When a (001)-oriented surface of Sr₂Ga₃ (space group Cmcm) (4.3-Å-thick slab) is calculated with r2SCAN, the DOS near EF (about ±0.2 eV) is 0.427 states/eV per atom.
When MgLaZn (space group P-62m) is calculated with PBEsol, the DOS near EF (about ±0.2 eV) is 0.932 states/eV per atom, the GH is 22.86 GPa, the isotropic Young's modulus in the Voigt–Reuss–Hill (VRH) scheme is 59.12 GPa, the elastic stiffness coefficient c11 is 67.13 GPa, the elastic stiffness coefficient c12 is 35.00 GPa and the elastic stiffness coefficient c13 is 36.05 GPa.
When a (100)-oriented surface of Si₃C₂Ge (space group Pmn2₁) (4.7-Å-thick slab) is calculated with LDA, the DOS near EF (about ±0.2 eV) is 0.361 states/eV per atom.
We ran PBEsol on the (0001) surface of Pt2AuAg3 (space group P-3m1) (14.1 Å film) (remark: doubtful) and found that its DOS near EF (about ±0.2 eV) is 0.381 states/eV per atom.
We ran PBEsol+D4 on a thin (010)-oriented layer of Ga (gallium) (≈12-Å-thick layer) (remark: doubtful) and found that its DOS near EF (about ±0.2 eV) is 0.420 states/eV per atom.
When the (110) surface of LaSc2Al3 (space group P4/mmm) (12.2 Å film) is calculated with mBEEF, the DOS near EF (about ±0.2 eV) is 0.497 states/eV per atom.
We ran SOGGA on Zr3NO (space group R-3) and found that its DOS near EF (about ±0.2 eV) is 0.493 states/eV per atom.
We ran WC on a (010)-oriented surface of Ag₂CuZn₃ (space group Cmmm) (6.3-Å-thick slab) and found that its DOS near EF (about ±0.2 eV) is 0.398 states/eV per atom.